DFT results

Within HSE06 + one-dimensional multiphonon theory, the C–vacancy complex (C<sub>O</sub>–Va<sub>O</sub>) in monoclinic hafnium oxide in P2<sub>1</sub>/c, No. 14 (on the O site with 4 Hf neighbours at a mean 2.20 Å and the O site with 3 Hf neighbours at a mean 2.08 Å, net spin 0 μB at charge 0 and 1 μB at charge -1) (remark: from an extrapolated curve; other routes probably dominate; such values missed their lab check badly, and real capture can be far faster) is found to have a direct nonradiative multiphonon electron capture cross section at room temperature, initial charge state 0 of 3.7e-16 cm², a direct nonradiative multiphonon electron capture cross section at T = 150 K, initial charge state 0 of 5.3e-16 cm², a direct nonradiative multiphonon electron capture cross section at T = 450 K, initial charge state 0 of 2.8e-16 cm², an electron capture coefficient C<sub>n</sub> at room temperature by direct multiphonon capture, initial charge state 0 of 3.4e-09 cm³/s and an E<sub>σ</sub> for electron capture near 300 K, initial charge state q = 0 of -0.02 eV.
A Mn dopant on a Si site in 3C-silicon carbide in F-43m, No. 216 (net spin 2 μB at charge +1 and 3 μB at charge 0) was studied in HSE06 + one-dimensional multiphonon theory (remark: the carrier changes its orbital on the way; other routes probably dominate; such values missed their lab check badly, and real capture can be far faster), where its direct MPE hole capture cross section at room temperature (initial charge 0) equals 1e-18 cm², its direct MPE hole capture cross section at 150 K (initial charge 0) equals 9.8e-19 cm², its direct MPE hole capture cross section at 450 K (initial charge 0) equals 1.6e-18 cm², its hole capture coefficient C<sub>p</sub> at room temperature by direct multiphonon capture, initial charge state 0 equals 9.3e-12 cm³/s and its activation energy of the hole capture cross section near 300 K for charge state 0 equals 0.02 eV.
Interstitial Pt in α-Al2O3 in R-3c (net spin 1 μB at charge +1 and 0 μB at charge 0) was studied in r²SCAN + one-dimensional multiphonon theory with HSE06 coupling (remark: one vibration describes it poorly; other routes probably dominate; such values missed their lab check badly, and real capture can be far faster), where its direct nonradiative multiphonon electron capture cross section at room temperature, initial charge state +1 equals 3.3e-23 cm².